crystal	system	functional	remark	ZPE correction [eV]
gaseous LaCl3(NMe3)⁻	doublet, anion of: trichloro(trimethylamine)lanthanum	ωB97X-D3(BJ)	-	3.416
gaseous MnCp(C2Me2)(CO)⁻	quartet, anion of: (2-butyne)(carbonyl)(cyclopentadienyl)manganese	ωB97X-D3(BJ)	a ground state's spin is unsure	4.775